Calculated properties

optB88-vdW//rev-vdW-DF2 run on reaction Ni(iPr-amd)2* → Ni(CH3CH(CH3)NC(CH2)NCH(CH3)CH3)(iPr-amd)* + H* on Ni/Si-terminated NiSi(111) precovered with 2.6 H per nm², 1.54 nm² cell, iPr-amd: N,N'-diisopropylacetamidinate (remark: the same calculation in rev-vdW-DF2 missed its lab check on clean surfaces' barriers; the surface itself rearranges; the layer rearranges into a higher form than its reference, and a lower one may exist) finished: activation energy from the adsorbed reactant = 1.08 eV
r2SCAN meta-GGA run on hexagonal BN, pair made of a vacant N site and the H interstitial, at the measured lattice, charge 0, Cs symmetry, atom: the defect's H, with 1 B as neighbours finished: largest principal self-force constant with all other atoms frozen = 24.6 eV/Å², self-force constant along the middle principal axis with the rest of the lattice frozen = 4.05 eV/Å², self-force constant along the softest principal axis with the rest of the lattice frozen = 3.47 eV/Å², ΔZPE (H − D, harmonic approximation) = 81 meV